Relaxed structures from a DFT study of interstitial O near the interface of HfO2/SiO2 on Si0.75Ge0.25(001) strained to Si

They can include metastable forms and reference structures, such as a clean host or a free molecule. Learned potentials proposed many of the starting structures, and made any amorphous part.

A periodic cell (Ge22H4Hf33O131Si100), relaxed in r2SCAN:
290
Lattice="10.8885 0 0 0 10.8885 0 1.0626 -0.3853 38.1647" pbc="T T T"
O 2.821 2.75 0.073
O 8.298 8.12 0.124
Si 4.031 3.844 0.218
Si 4.051 9.343 0.234
Si 9.464 9.255 0.198
Si 1.57 1.735 0.31
Si 1.977 7.017 0.28
Si 7.183 6.973 0.395
Si 7.485 1.786 0.477
Si 9.117 3.557 0.47
Ge 2.797 0.006 1.472
Si 0.23 8.113 1.491
Si 8.498 0.038 1.63
Si 5.659 2.754 1.597
Si 3.052 5.483 1.635
Ge 5.573 8.181 1.624
Ge 10.928 2.741 1.747
Ge 8.266 5.369 1.718
Si 4.282 1.292 2.858
Si 9.774 6.764 2.94
Ge 1.533 4.187 2.979
Si 1.506 9.508 2.95
Ge 7.012 9.601 2.974
Si 6.881 4.083 3.133
Si 4.317 6.799 3.094
Si 9.743 1.287 3.169
Ge 2.889 2.614 4.24
Si 5.603 0.039 4.368
Si 8.318 2.71 4.422
Si 0.168 5.49 4.412
Ge 8.379 8.129 4.35
Si 2.913 8.207 4.356
Si 5.606 5.465 4.516
Si 0.231 10.819 4.452
Si 4.199 3.97 5.629
Si 1.511 6.892 5.707
Si 1.558 1.339 5.786
Si 6.95 1.384 5.769
Si 9.702 4.09 5.778
Si 7.005 6.825 5.841
Si 9.716 9.508 5.773
Si 4.28 9.558 5.773
Ge 2.632 5.185 6.883
Ge 8.346 0.011 7.134
Si 11.024 2.671 7.142
Ge 5.58 2.763 7.147
Si 2.962 0.056 7.163
Si 8.397 5.483 7.179
Ge 11.063 8.166 7.185
Si 5.692 8.266 7.184
O 3.96 5.665 7.985
Si 9.709 1.347 8.539
Si 1.425 4.025 8.539
Si 4.29 1.392 8.584
Ge 6.976 4.166 8.565
Si 9.718 6.815 8.605
Ge 1.583 9.579 8.55
Si 7.034 9.578 8.586
Si 4.555 6.953 8.753
Si 11.066 0.031 9.923
Si 5.7 0.065 9.944
Ge 8.357 2.726 9.947
Si 2.969 2.848 9.883
Si 11.096 5.466 9.948
Ge 2.981 8.216 9.988
Si 8.398 8.225 9.967
Si 5.803 5.555 10.118
Si 1.597 1.435 11.133
Si 9.718 4.132 11.298
Si 1.583 6.819 11.332
Si 4.4 9.599 11.317
Si 7.014 1.373 11.412
Si 4.346 4.17 11.365
Si 7.131 6.888 11.428
Si 9.734 9.578 11.376
Ge 2.993 0.152 12.531
Ge 11.083 2.677 12.547
Si 2.999 5.56 12.721
Si 11.13 8.197 12.7
Si 8.356 0.006 12.815
Si 5.681 2.768 12.778
Ge 8.44 5.497 12.792
Ge 5.718 8.234 12.788
Ge 1.583 4.09 13.894
Si 1.681 9.624 13.882
Si 9.795 1.346 14.076
Si 4.319 1.367 14.107
Si 7.017 4.125 14.189
Si 4.262 6.938 14.203
Si 9.828 6.883 14.163
Ge 7.062 9.565 14.39
Si 2.657 2.523 15.248
Si 0.567 0.192 15.308
Si 8.743 2.987 15.348
Si 10.978 5.219 15.294
Si 3.282 8.795 15.373
Si 5.076 10.451 15.437
Si 5.863 5.781 15.464
Si 8.277 7.862 15.657
O 1.59 1.388 15.759
O 9.853 4.115 15.835
O 7.086 6.776 15.901
H 0.888 5.769 16.408
O 3.066 3.331 16.595
O 8.205 2.202 16.68
O 11.198 10.253 16.709
H 5.298 0.001 16.846
O 2.482 8.658 16.834
O 5.133 5.429 16.882
O 8.9 8.102 17.162
Si 1.282 9.372 17.687
O 6.482 3.555 18.049
Si 2.602 3.393 18.142
Si 7.869 2.724 18.175
O 10.045 5.92 18.17
O 1.075 3.978 18.267
Si 5.326 4.662 18.282
Si 9.797 7.509 18.384
O 11.229 8.262 18.396
O 9.229 3.481 18.679
O 2.7 1.913 18.759
O 3.839 4.234 18.806
Si 10.508 4.501 18.828
O 1.97 10.277 18.84
O 7.455 1.508 19.132
O 5.964 5.582 19.455
Si 2.074 0.765 19.69
O 9.012 7.737 19.813
O 0.57 1.285 20.051
O 6.671 10.073 20.144
Si 7.536 0.548 20.416
O 10.728 4.755 20.399
O 9.132 0.259 20.602
O 2.931 0.57 21.04
Si 6.386 5.189 20.971
Si 10.395 1.035 21.216
O 7.828 4.531 21.25
Si 9.193 7.991 21.406
Hf 5.996 8.8 21.472
O 5.278 4.157 21.593
O 6.38 6.661 21.677
O 7.076 1.21 21.809
O 3.243 5.755 21.821
O 10.357 8.96 21.765
Hf 9.712 4.463 21.999
O 4.146 8.226 22.044
O 10.03 2.417 22.063
O 7.849 8.571 22.226
O 2.846 3.137 22.324
Si 3.881 4.362 22.348
O 9.32 6.581 22.259
O 1.545 7.698 22.309
O 11.054 0.283 22.496
Si 3.007 7.182 22.529
O 5.389 10.273 22.736
Hf 3.143 1.031 22.951
O 11.288 4.812 23.312
Hf 0.692 9.233 23.291
Hf 7.573 6.632 23.501
O 2.584 9.951 23.451
Hf 6.574 0.845 23.696
O 4.898 1.953 23.744
O 1.587 1.811 23.899
O 3.833 4.596 24.006
O 6.463 5.001 23.978
Hf 10.431 1.536 24.117
O 8.853 4.858 24.116
O 8.404 1.977 24.166
O 3.338 7.202 24.205
O 5.872 7.609 24.207
Hf 1.841 3.825 24.336
Hf 4.434 9.188 24.286
O 11.457 7.822 24.821
Hf 10.422 6.029 24.895
O 10.627 10.595 24.89
O 8.723 7.448 24.953
Hf 5.031 5.915 25.143
O 6.214 10.14 25.05
O 3.71 0.331 25.219
Hf 7.496 3.599 25.172
O 10.991 3.067 25.417
O 1.371 5.474 25.631
O 6.574 1.663 25.706
Hf 4.535 2.19 25.883
O 2.711 3.004 26.059
O 5.58 4.003 26.088
Hf 2.149 7.31 26.169
O 3.708 8.766 26.189
O 6.691 6.261 26.482
O 3.751 6.014 26.666
O 8.593 9.759 26.683
O 9.78 5.984 26.769
Hf 6.809 -0.257 26.916
Hf 8.287 7.576 26.946
Hf 10.512 10.41 26.945
O 1.445 0.765 27.003
O 1.27 9.11 27.027
O 7.986 3.746 27.065
Hf 3.01 10.465 27.063
O 9.913 1.442 27.188
Hf 0.927 2.704 27.313
O 4.683 0.877 27.512
O 6.483 8.803 27.714
Hf 6.498 4.902 28.048
O 1.936 6.893 28.229
O 9.961 7.932 28.181
O 7.256 1.119 28.35
O 10.379 3.9 28.359
Hf 8.865 2.482 28.534
O 2.228 3.777 28.474
O 4.891 3.653 28.605
Hf 3.366 5.457 28.647
O 8.01 6.158 28.706
Hf 9.942 5.84 28.908
O 5.21 6.373 29.004
O 2.758 9.709 29.025
O 10.607 10.321 29.028
Hf 0.821 8.498 29.134
Hf 5.585 1.866 29.358
O 0.908 1.852 29.499
Hf 5.747 8.313 29.544
O 7.283 3.453 29.558
O 5.397 10.469 29.816
O 3.714 1.492 30.048
O 11.056 6.92 30.27
O 9.263 1.867 30.43
Hf 2.34 2.952 30.352
O 2.891 5.095 30.533
O 7.364 8.183 30.52
Hf 10.883 0.475 30.738
Hf 3.595 10.348 30.676
O 9.516 4.653 30.886
O 4.385 8.454 31.046
O 0.897 9.346 31.042
O 5.832 2.49 31.391
Hf 7.91 3.228 31.548
O 1.93 0.839 31.75
O 1.032 3.672 31.8
Si 10.553 4.488 32.105
Si 7.688 8.385 32.089
O 3.478 3.36 32.223
O 7.05 4.913 32.218
Hf 11.14 7.852 32.294
O 9.86 0.074 32.427
O 2.368 7.196 32.412
O 9.148 7.824 32.357
O 7.439 9.934 32.456
Hf 2.49 5.167 32.604
Si 4.811 2.583 32.664
O 7.783 1.687 32.779
O 11.21 5.796 32.775
O 6.475 7.574 32.905
O 3.189 9.819 32.857
O 4.242 1.097 33.032
Si 8.385 0.226 33.068
Si 2.727 0.458 33.14
O 4.697 5.924 33.085
Hf 4.027 7.932 33.117
O 9.726 3.57 33.2
Si 6.347 5.92 33.233
O 5.418 3.303 33.997
O 11.173 8.705 34.086
O 1.896 0.767 34.452
O 2.409 5.157 34.565
O 7.154 5.819 34.647
O 8.237 0.04 34.691
Si 9.945 3.416 34.863
O 3.386 7.567 34.972
O 11.475 2.871 35.196
O 8.756 2.484 35.403
O 9.604 4.894 35.406
O 9.23 7.451 35.387
O 3.459 2.525 35.471
Si 5.086 2.777 35.521
Si 10.731 8.115 35.513
Si 1.924 1.951 35.57
Si 8.457 6.043 35.603
Si 2.404 6.404 35.59
Si 7.775 1.215 35.7
O 6.162 1.541 35.653
O 11.788 6.944 35.867
O 5.421 3.768 36.776
O 10.796 9.185 36.766
O 1.823 1.26 37.031
O 2.794 5.811 37.058
O 7.84 5.971 37.103
O 8.095 0.745 37.203
H 5.772 9.52 37.19
H 10.676 3.616 37.319
O 4.023 7.834 37.934

A periodic cell (Ge22H4Hf33O131Si100), relaxed in r2SCAN:
290
Lattice="10.8885 0 0 0 10.8885 0 1.0626 -0.3853 38.1647" pbc="T T T"
O 2.872 2.794 0.069
O 8.349 8.169 0.119
Si 4.07 3.903 0.206
Si 9.511 9.309 0.18
Si 1.622 1.779 0.323
Si 2.058 7.101 0.266
Si 4.122 9.428 0.264
Si 7.24 7.016 0.394
Si 7.534 1.847 0.471
Si 9.177 3.611 0.473
Ge 2.864 0.086 1.529
Si 0.31 8.184 1.45
Si 8.554 0.098 1.61
Si 5.713 2.837 1.582
Si 3.095 5.541 1.632
Ge 5.626 8.218 1.624
Ge 8.338 5.427 1.725
Ge 0.098 2.792 1.759
Si 4.33 1.437 2.9
Si 9.901 6.816 2.892
Ge 7.065 9.661 2.937
Ge 1.589 4.241 3
Si 1.559 9.549 2.962
Si 6.936 4.143 3.133
Si 4.367 6.84 3.099
Si 9.793 1.331 3.167
Ge 8.532 8.22 4.234
Si 5.657 0.117 4.318
Ge 2.976 2.775 4.357
Si 8.368 2.757 4.415
Si 0.229 5.539 4.431
Si 2.945 8.222 4.372
Si 0.301 -0.005 4.454
Si 5.681 5.535 4.525
Si 6.997 1.416 5.743
Si 7.196 6.915 5.681
Si 4.326 9.639 5.697
Si 1.62 1.397 5.803
Si 9.744 4.128 5.786
Si 4.277 4.154 5.805
Si 1.586 6.873 5.771
Si 9.785 9.558 5.754
Si 5.911 8.406 6.935
Ge 8.404 0.06 7.104
Ge 5.612 2.735 7.149
Si 2.985 0.05 7.162
Si 11.08 2.72 7.157
Ge 2.798 5.398 7.191
Si 8.398 5.515 7.159
Ge 11.07 8.161 7.169
O 5.173 7.245 7.79
Si 9.743 1.378 8.531
Ge 6.974 4.154 8.544
Ge 1.581 9.562 8.54
Si 7.075 9.627 8.543
Si 4.291 1.38 8.591
Si 1.475 4.046 8.583
Si 9.719 6.809 8.6
Si 4.096 6.549 8.775
Si 5.678 0.022 9.929
Si 11.022 -0.022 9.912
Ge 8.334 2.701 9.939
Si 2.918 2.757 9.926
Si 8.326 8.174 9.931
Si 11.059 5.435 9.967
Ge 2.895 8.151 10.02
Si 5.573 5.33 10.085
Si 1.528 1.358 11.157
Si 9.67 4.096 11.301
Si 6.941 6.809 11.29
Si 4.362 9.538 11.291
Si 6.981 1.33 11.404
Si 1.506 6.777 11.38
Si 9.668 9.513 11.358
Si 4.261 4.002 11.465
Ge 2.946 0.074 12.529
Ge 11.029 2.635 12.559
Si 2.94 5.496 12.738
Ge 8.299 5.459 12.704
Si 11.049 8.156 12.721
Si 8.314 -0.045 12.803
Si 5.641 2.658 12.835
Ge 5.655 8.167 12.766
Ge 1.527 4.038 13.917
Si 1.624 9.566 13.896
Si 4.262 1.273 14.132
Si 9.742 1.293 14.081
Si 9.704 6.818 14.108
Si 6.96 4.081 14.185
Si 4.207 6.88 14.202
Ge 7.009 9.499 14.363
Si 0.52 0.148 15.318
Si 2.612 2.469 15.259
Si 8.686 2.943 15.341
Si 10.888 5.184 15.261
Si 3.226 8.726 15.379
Si 5.027 10.361 15.445
Si 5.808 5.733 15.469
Si 8.218 7.808 15.648
O 1.535 1.349 15.775
O 9.791 4.072 15.832
O 7.021 6.735 15.917
H 0.774 5.8 16.359
O 3.045 3.282 16.596
O 8.146 2.166 16.675
O 11.158 10.208 16.72
O 2.438 8.604 16.847
H 5.27 -0.107 16.855
O 5.076 5.383 16.885
O 8.868 8.053 17.142
Si 1.243 9.329 17.698
Si 2.571 3.355 18.14
O 6.45 3.533 18.06
Si 7.832 2.694 18.173
O 1.044 3.946 18.246
O 10.002 5.881 18.17
Si 5.286 4.631 18.291
Si 9.755 7.47 18.377
O 11.188 8.221 18.403
O 9.203 3.438 18.669
O 2.666 1.873 18.753
O 3.802 4.195 18.816
Si 10.478 4.462 18.818
O 1.933 10.237 18.848
O 7.42 1.478 19.128
O 5.926 5.562 19.455
Si 2.044 0.73 19.692
O 8.972 7.711 19.805
O 11.433 1.257 20.054
O 6.648 10.05 20.146
Si 7.511 0.526 20.416
O 10.71 4.715 20.387
O 9.107 0.24 20.599
O 2.905 0.544 21.042
Si 6.372 5.174 20.966
Si 10.367 1.015 21.219
O 7.816 4.516 21.236
Si 9.179 7.974 21.395
Hf 5.983 8.781 21.479
O 5.271 4.139 21.596
O 6.371 6.645 21.672
O 10.353 8.936 21.742
O 7.057 1.195 21.807
O 3.236 5.739 21.823
Hf 9.698 4.445 21.994
O 4.13 8.213 22.039
O 10.011 2.4 22.062
O 9.309 6.564 22.25
O 7.842 8.557 22.226
O 2.839 3.121 22.324
O 1.532 7.677 22.311
Si 3.874 4.346 22.35
O 11.019 0.262 22.5
Si 2.997 7.166 22.529
O 5.372 10.263 22.737
Hf 3.134 1.014 22.949
O 11.277 4.797 23.304
Hf 0.676 9.216 23.284
Hf 7.567 6.622 23.498
O 2.567 9.936 23.452
Hf 6.563 0.833 23.696
O 4.89 1.944 23.742
O 1.574 1.795 23.89
O 3.825 4.582 24.008
O 6.455 4.992 23.975
Hf 10.419 1.522 24.121
O 8.845 4.848 24.114
O 8.393 1.965 24.165
O 3.331 7.19 24.204
O 5.863 7.601 24.197
Hf 1.83 3.81 24.329
Hf 4.422 9.177 24.285
O 11.448 7.812 24.819
Hf 10.417 6.017 24.89
O 8.718 7.44 24.946
O 10.621 10.584 24.895
Hf 5.024 5.906 25.139
O 6.205 10.131 25.051
O 3.702 0.322 25.21
Hf 7.488 3.591 25.169
O 10.987 3.058 25.416
O 1.367 5.464 25.623
O 6.567 1.655 25.705
Hf 4.528 2.186 25.876
O 2.703 2.995 26.055
O 5.573 3.996 26.087
Hf 2.142 7.301 26.165
O 3.702 8.757 26.187
O 6.688 6.257 26.476
O 3.747 6.009 26.663
O 8.587 9.758 26.679
O 9.779 5.982 26.765
Hf 6.802 -0.258 26.915
Hf 8.285 7.575 26.939
Hf 10.507 10.404 26.948
O 1.442 0.761 27.005
O 1.268 9.106 27.023
O 7.985 3.744 27.059
Hf 3.006 10.46 27.057
O 9.912 1.438 27.187
Hf 0.929 2.701 27.314
O 4.678 0.876 27.506
O 6.482 8.799 27.709
Hf 6.5 4.904 28.047
O 1.932 6.889 28.225
O 9.963 7.937 28.171
O 7.256 1.121 28.346
O 10.38 3.901 28.355
Hf 8.866 2.483 28.53
O 2.232 3.779 28.473
O 4.895 3.656 28.611
Hf 3.369 5.46 28.647
O 8.013 6.163 28.702
Hf 9.946 5.843 28.903
O 5.215 6.376 29.002
O 2.76 9.708 29.018
O 10.608 10.323 29.032
Hf 0.825 8.502 29.13
Hf 5.589 1.869 29.358
O 0.918 1.855 29.501
Hf 5.76 8.315 29.542
O 7.292 3.461 29.555
O 5.401 10.471 29.809
O 3.721 1.494 30.05
O 11.058 6.929 30.266
O 9.27 1.872 30.426
Hf 2.35 2.958 30.354
O 2.897 5.102 30.534
O 7.379 8.201 30.519
Hf 10.893 0.481 30.739
Hf 3.596 10.35 30.669
O 9.532 4.659 30.885
O 4.393 8.457 31.036
O 0.919 9.353 31.038
O 5.845 2.496 31.388
Hf 7.922 3.237 31.545
O 1.941 0.85 31.756
O 1.048 3.678 31.804
Si 10.57 4.496 32.103
Si 7.707 8.401 32.088
O 3.496 3.372 32.222
O 7.071 4.925 32.221
Hf 11.161 7.859 32.289
O 9.876 0.089 32.432
O 2.389 7.202 32.406
O 9.168 7.84 32.356
O 7.457 9.948 32.463
Hf 2.507 5.175 32.61
Si 4.828 2.594 32.664
O 7.799 1.702 32.781
O 11.229 5.805 32.771
O 3.21 9.831 32.847
O 6.494 7.586 32.901
O 4.259 1.111 33.039
Si 8.401 0.242 33.074
Si 2.746 0.469 33.142
O 4.722 5.936 33.092
Hf 4.052 7.944 33.104
O 9.748 3.582 33.203
Si 6.372 5.933 33.238
O 5.442 3.319 33.99
O 11.208 8.717 34.075
O 1.927 0.777 34.463
O 2.432 5.19 34.572
O 7.188 5.84 34.65
O 8.254 0.063 34.699
Si 9.976 3.435 34.864
O 3.411 7.608 34.959
O 11.503 2.883 35.199
O 8.783 2.51 35.404
O 9.64 4.916 35.404
O 9.266 7.474 35.381
O 3.485 2.552 35.469
Si 5.112 2.807 35.52
Si 10.765 8.141 35.507
Si 1.956 1.966 35.577
Si 8.495 6.066 35.603
Si 2.44 6.445 35.589
Si 7.8 1.243 35.705
O 6.188 1.573 35.663
O 11.823 6.975 35.881
O 10.828 9.23 36.743
O 5.449 3.815 36.759
O 1.869 1.286 37.045
O 2.873 5.88 37.053
O 7.89 6.002 37.109
O 8.131 0.786 37.209
H 5.848 9.632 37.236
H 10.745 3.676 37.327
O 4.1 7.926 37.927

A periodic cell (Ge22H4Hf33O131Si100), relaxed in r2SCAN:
290
Lattice="10.8885 0 0 0 10.8885 0 1.0626 -0.3853 38.1647" pbc="T T T"
O 2.822 2.782 0.074
O 8.264 8.18 0.118
Si 4.017 3.893 0.214
Si 9.44 9.304 0.186
Si 1.565 1.776 0.326
Si 1.938 7.081 0.276
Si 4.011 9.414 0.252
Si 7.171 7.012 0.391
Si 7.488 1.871 0.455
Si 9.133 3.629 0.47
Ge 2.793 0.082 1.54
Si 0.196 8.162 1.493
Si 8.496 0.123 1.586
Si 5.658 2.816 1.597
Si 3.006 5.531 1.611
Ge 5.538 8.215 1.595
Ge 8.277 5.428 1.728
Ge 10.926 2.781 1.766
Si 4.262 1.42 2.922
Ge 6.961 9.719 2.872
Ge 1.518 4.244 3.003
Si 9.76 6.826 2.968
Si 1.473 9.547 2.959
Si 6.899 4.125 3.133
Si 4.262 6.842 3.062
Si 9.733 1.315 3.174
Ge 8.331 8.282 4.231
Si 5.576 0.087 4.353
Si 8.321 2.733 4.438
Ge 2.903 2.764 4.361
Si 5.563 5.498 4.45
Si 2.859 8.225 4.357
Si 0.218 -0.038 4.476
Si 0.161 5.535 4.45
Si 6.796 7.095 5.599
Si 4.194 9.63 5.737
Si 1.57 1.37 5.802
Si 6.961 1.371 5.755
Si 9.78 4.038 5.8
Si 4.247 4.119 5.791
Si 1.55 6.859 5.764
Si 9.697 9.505 5.77
O 7.827 6.423 6.645
Ge 8.344 0.003 7.14
Si 5.532 8.305 7.134
Si 2.926 0.072 7.181
Si 0.233 2.701 7.192
Ge 5.616 2.726 7.152
Ge 2.893 5.483 7.17
Ge 11.039 8.125 7.183
Si 8.646 5.269 7.429
Si 9.746 1.335 8.547
Si 4.33 6.812 8.531
Ge 1.566 9.54 8.546
Si 7.016 9.501 8.546
Si 4.313 1.355 8.594
Ge 7.033 4.026 8.624
Si 1.576 4.079 8.576
Si 9.868 6.744 8.747
Si 5.718 -0.003 9.939
Si 11.05 -0.029 9.931
Si 2.98 2.767 9.923
Si 5.66 5.456 9.942
Si 8.38 8.14 9.946
Ge 8.386 2.623 10.024
Ge 2.978 8.15 9.964
Si 0.32 5.399 10.067
Si 1.569 1.372 11.149
Si 9.729 4.077 11.326
Si 7.003 6.806 11.305
Si 4.387 9.542 11.294
Si 7.016 1.283 11.446
Si 4.34 4.1 11.371
Si 1.637 6.787 11.403
Si 9.706 9.509 11.367
Ge 2.974 0.082 12.526
Ge 11.081 2.623 12.583
Ge 8.351 5.45 12.715
Si 11.117 8.155 12.706
Si 8.357 -0.074 12.839
Si 5.682 2.705 12.78
Si 3.035 5.505 12.761
Ge 5.697 8.171 12.76
Ge 1.59 4.046 13.912
Si 1.663 9.573 13.901
Si 4.302 1.307 14.096
Si 9.786 1.283 14.097
Si 9.764 6.822 14.1
Si 7.003 4.074 14.182
Si 4.278 6.894 14.226
Ge 7.047 9.483 14.382
Si 0.564 0.148 15.33
Si 2.657 2.474 15.26
Si 8.729 2.941 15.342
Si 10.94 5.184 15.255
Si 3.276 8.746 15.381
Si 5.071 10.396 15.424
Si 5.87 5.731 15.478
Si 8.274 7.799 15.652
O 1.587 1.347 15.776
O 9.84 4.07 15.821
O 7.109 6.694 15.937
H 0.817 5.797 16.36
O 3.085 3.278 16.604
O 8.182 2.174 16.679
O 11.202 10.213 16.733
H 5.309 -0.057 16.83
O 5.118 5.385 16.885
O 2.491 8.621 16.851
O 8.926 8.065 17.141
Si 1.291 9.333 17.707
Si 2.603 3.357 18.145
O 6.482 3.535 18.067
Si 7.864 2.698 18.176
O 10.041 5.885 18.171
O 1.076 3.949 18.252
Si 5.318 4.634 18.293
Si 9.802 7.475 18.38
O 11.239 8.219 18.411
O 9.233 3.445 18.673
O 2.694 1.879 18.766
O 3.832 4.201 18.817
Si 10.511 4.466 18.823
O 1.974 10.24 18.86
O 7.45 1.48 19.13
O 5.95 5.567 19.457
Si 2.068 0.735 19.701
O 9.009 7.715 19.803
O 0.563 1.255 20.053
O 6.662 10.055 20.147
Si 7.528 0.53 20.42
O 10.732 4.72 20.394
O 9.123 0.24 20.61
Si 6.382 5.177 20.972
O 2.923 0.552 21.054
Si 10.386 1.018 21.22
O 7.826 4.52 21.246
Si 9.194 7.978 21.396
Hf 5.991 8.787 21.478
O 5.277 4.145 21.599
O 6.376 6.649 21.676
O 7.067 1.2 21.808
O 3.243 5.745 21.824
O 10.36 8.946 21.753
Hf 9.711 4.451 21.995
O 4.138 8.219 22.04
O 10.025 2.404 22.062
O 7.851 8.557 22.219
O 2.842 3.128 22.328
O 9.32 6.569 22.251
O 1.539 7.684 22.313
Si 3.88 4.352 22.352
O 11.043 0.271 22.502
Si 3.004 7.173 22.529
O 5.385 10.266 22.739
Hf 3.138 1.023 22.961
O 11.283 4.805 23.309
Hf 0.685 9.223 23.289
Hf 7.574 6.626 23.496
O 2.577 9.94 23.457
Hf 6.569 0.84 23.696
O 4.896 1.951 23.744
O 1.579 1.805 23.901
O 3.83 4.588 24.01
O 6.459 4.998 23.978
Hf 10.424 1.529 24.12
O 8.85 4.853 24.114
O 8.397 1.973 24.165
O 3.337 7.196 24.205
O 5.87 7.608 24.198
Hf 1.835 3.819 24.336
Hf 4.429 9.182 24.287
O 11.451 7.818 24.822
Hf 10.419 6.023 24.895
O 8.72 7.446 24.948
O 10.62 10.59 24.893
Hf 5.028 5.915 25.14
O 6.205 10.14 25.054
O 3.702 0.334 25.214
Hf 7.492 3.597 25.171
O 10.985 3.066 25.417
O 1.368 5.471 25.629
O 6.57 1.663 25.707
Hf 4.531 2.194 25.881
O 2.705 3.002 26.061
O 5.576 4.005 26.089
Hf 2.144 7.309 26.168
O 3.702 8.766 26.188
O 6.685 6.266 26.479
O 3.748 6.016 26.664
O 8.585 9.762 26.68
O 9.776 5.987 26.767
Hf 6.802 -0.251 26.918
Hf 8.282 7.58 26.941
Hf 10.504 10.41 26.948
O 1.437 0.767 27.003
O 1.266 9.113 27.024
O 7.982 3.751 27.063
Hf 3.003 10.468 27.058
O 9.905 1.444 27.188
Hf 0.922 2.707 27.314
O 4.676 0.883 27.509
O 6.475 8.809 27.713
Hf 6.494 4.909 28.047
O 1.931 6.897 28.227
O 9.959 7.941 28.172
O 7.249 1.126 28.352
O 10.374 3.906 28.358
Hf 8.86 2.488 28.533
O 2.222 3.784 28.474
O 4.886 3.662 28.606
Hf 3.364 5.462 28.646
O 8.007 6.168 28.702
Hf 9.939 5.848 28.905
O 5.208 6.381 29.003
O 2.753 9.716 29.02
O 10.601 10.328 29.03
Hf 0.819 8.506 29.131
Hf 5.578 1.874 29.359
O 0.904 1.859 29.498
Hf 5.741 8.322 29.541
O 7.279 3.463 29.556
O 5.389 10.481 29.817
O 3.707 1.502 30.049
O 11.051 6.933 30.267
O 9.26 1.879 30.429
Hf 2.334 2.963 30.353
O 2.885 5.108 30.532
O 7.359 8.2 30.517
Hf 10.878 0.485 30.739
Hf 3.585 10.359 30.674
O 9.511 4.668 30.88
O 4.377 8.465 31.04
O 0.901 9.359 31.039
O 5.825 2.506 31.39
Hf 7.905 3.242 31.545
O 1.923 0.856 31.755
O 1.026 3.688 31.797
Si 10.549 4.505 32.099
Si 7.684 8.399 32.086
O 3.471 3.375 32.222
O 7.047 4.928 32.218
Hf 11.137 7.867 32.29
O 9.854 0.088 32.428
O 2.364 7.211 32.408
O 9.145 7.836 32.351
O 7.436 9.947 32.459
Hf 2.485 5.183 32.603
Si 4.805 2.601 32.664
O 7.777 1.701 32.774
O 11.205 5.812 32.77
O 6.471 7.587 32.901
O 3.189 9.837 32.853
O 4.237 1.117 33.039
Si 8.38 0.242 33.068
Si 2.724 0.475 33.143
O 4.693 5.94 33.084
Hf 4.026 7.949 33.108
O 9.722 3.587 33.194
Si 6.343 5.934 33.233
O 5.409 3.329 33.994
O 11.163 8.731 34.075
O 1.897 0.781 34.46
O 2.404 5.185 34.565
O 7.15 5.836 34.648
O 8.228 0.065 34.693
Si 9.942 3.438 34.856
O 3.381 7.6 34.962
O 11.467 2.885 35.196
O 8.745 2.516 35.39
O 9.607 4.919 35.397
O 9.221 7.475 35.381
O 3.45 2.552 35.471
Si 5.076 2.807 35.52
Si 10.721 8.143 35.504
O 6.151 1.57 35.648
Si 1.919 1.968 35.575
Si 8.456 6.063 35.6
Si 2.397 6.44 35.581
Si 7.764 1.248 35.691
O 11.779 6.973 35.856
O 5.411 3.802 36.77
O 10.785 9.216 36.752
O 1.821 1.288 37.042
O 2.795 5.867 37.052
O 7.85 5.985 37.104
O 8.088 0.799 37.198
H 5.713 9.606 37.205
H 10.722 3.699 37.334
O 3.948 7.938 37.951
